| Compound | Symmetry | System | Method | Remark | Dangling-bond density of the as-cut surface [per nm²] | Longitudinal elastic constant normal to the plane [GPa] |
|---|---|---|---|---|---|---|
| carbon | No. 227 | (111) cleavage, cleaved between atomic layers spaced 1.54 Å apart | r2SCAN meta-GGA | - | 18.2 | 1240 |
| sodium chloride | No. 225 | (210) cleavage, cleavage across an interplanar gap of 1.25 Å, exposing Na and Cl atoms on each side | r2SCAN meta-GGA | - | 17.1 | 54 |
| titanium aluminide | No. 123 | (001) cleavage, L1_0 structure, cleaved between layers 2.03 Å apart into Ti- and Al-terminated surfaces | r2SCAN meta-GGA | - | 50.6 | 185 |
| titanium | No. 194 | (0001) cleavage, cleaved between atomic layers spaced 2.32 Å apart | r2SCAN meta-GGA | in r2SCAN the structure is unstable, or nearly so, even before it's strained | 40.2 | 198 |